Calculated properties

Q: What does r2SCAN+SOC give for the (010) facet of hafnium tantalum molybdenum carbide (HfTa2MoC4) (C2/m) (7.9 Å film)?
A: The vacuum work function is 3.83 eV.

Task: estimate the DFT-PBEsol result for the (100) facet of LaRhNiAl2 intermetallic (P4/nmm) (8.5 Å film).
Answer: vacuum work function 3.85 eV

Q: What does DFT (r2SCAN) give for a neutral Sc-on-Ir antisite (ScIr) in ScIrBi intermetallic (F-43m) (24-atom cell)?
A: The density of states within about 0.4 eV of the Fermi energy is 0.665 states/eV per atom.

Q: What does DFT (r2SCAN) give for a neutral Y-on-Ga antisite (YGa) in Y3NiGa3Sn2 intermetallic (P31m) (27-atom cell)?
A: The density of states within about 0.4 eV of the Fermi energy is 0.461 states/eV per atom.

Task: estimate the PET-OMAD-S (machine-learned potential) result for SrAu2ZnSn intermetallic (I-4m2).
Answer: polycrystalline shear modulus in the Voigt-Reuss-Hill approximation 16.29 GPa, isotropic Young's modulus in the Voigt–Reuss–Hill (VRH) scheme 45.32 GPa, elastic stiffness constant C11 84.91 GPa, elastic stiffness constant C12 48.76 GPa, elastic stiffness constant C13 72.22 GPa and elastic stiffness constant C33 100.0 GPa

Q: What does PET-OMat-S (machine-learned potential) give for Te substituting for P (TeP) in calcium ruthenium iron phosphide (CaRuFeP2) (I-4m2) (1 in 10)?
A: The substitutional energy is 1.99 eV.

Q: What does HISS give for the (010) surface of CdSiN2 (Pna21) (6.7 Å film)?
A: The calculated band gap is 3.25 eV.

Task: estimate the DFT-PBEsol result for the (101) facet of calcium lanthanum cobalt phosphide (CaLaCo4P4) (P4/mmm) (14.2 Å film).
Answer: vacuum work function 4.57 eV